Y6Ga2Al (space group Immm) was studied in r²SCAN, where its hyperbolic bandwidth equals 0.00 eV and its interband ε_2 averaged over 800–2500 nm equals 35.

Within r²SCAN, BiY₃O₆ (space group No. 36) is found to have a mean atomic volume of 14.4 Å3/atom.

Within r²SCAN+rVV10, Sc₅Se₈ (space group No. 12) is found to have a second-order elastic constant C46 of -3.4 GPa.

Within r²SCAN, SrRh2 (space group Fd-3m) is found to have a saturation magnetisation μ_0M_s of 0.11 T and a spin polarization P at the Fermi energy of -35 %.

Within r²SCAN, Al₂Co₂LaB (space group No. 123) is found to have an ε″ (interband, 0.5 eV) of 36, an ε″ (interband, 0.75 eV) of 28, an ε″ (interband, 1 eV) of 18, an ε″ (interband, 1.25 eV) of 20, an ε″ (interband, 1.5 eV) of 16 and an ε″ (interband, 2 eV) of 13.

Within r²SCAN, Ag3Bi3NpS8 (space group R-3m) is found to have a saturation magnetisation μ_0M_s of 0.099 T.

Within r²SCAN shifted to the HSE06 gap + SOC, Pb₃O₂I₂ (space group No. 62) is found to have a refractive index n (λ → ∞) of 2.49, a high-frequency relative permittivity of 6.19, an index of refraction n for 589 nm light of 2.72, a long-wavelength Δn of 0.038, a Δn at 589 nm of 0.059 and a direct optical absorption onset E_onset at 1 μm⁻¹ of 2.75 eV.

MnMoWTi (space group No. 216) was studied in r²SCAN, where its average net Bader charge per Ti atom equals 1.25 e, its average net Bader charge per W atom equals -0.40 e, its average net Bader charge per Mo atom equals -0.48 e and its average net Bader charge per Mn atom equals -0.36 e.

Within r²SCAN+U, Co₂VO₇P (space group No. 8) is found to have a formation energy of -2.07 eV atom⁻¹.

Ca3Ga4Ge4 (space group Immm) was studied in r²SCAN, where its average net Bader charge per Ca atom equals 1.38 e, its average net Bader charge per Ga atom equals -0.09 e and its average net Bader charge per Ge atom equals -0.94 e.

Within r²SCAN, Ti₆SiC₄ (space group No. 63) is found to have an average net Bader charge per Ti atom of 1.56 e, an average net Bader charge per Si atom of -1.63 e and an average net Bader charge per C atom of -1.93 e.

ReEu₂CaO₆ (space group No. 14) was studied in r²SCAN, where its D(E_F) equals 0.60 per eV per atom.

Within r²SCAN, monoclinic W₂LuKO₈ is found to have a B_0 of 105 GPa.

NbPa₂Na₃N₆ (space group No. 12) was studied in r²SCAN, where its m_h* along a equals 0.91 m_0, its hole eff. mass (b direction) equals 1.3 m_0 and its effective mass of holes along c* equals 5.3 m_0.

Ga3AlP4 (space group P-43m) was studied in r²SCAN shifted to the HSE06 gap, where its refractive index n (λ → ∞) equals 2.92, its high-frequency relative permittivity equals 8.50, its index of refraction n for 589 nm light equals 3.17, its direct optical absorption onset E_onset at 1 μm⁻¹ equals 2.77 eV, its theoretical E_onset − E_g equals 0.48 eV and its direct optical absorption onset E_onset at 10 μm⁻¹ equals 3.56 eV.

Sr3HfV2O9 (space group C2) was studied in r²SCAN+U, where its B_0 equals 167 GPa.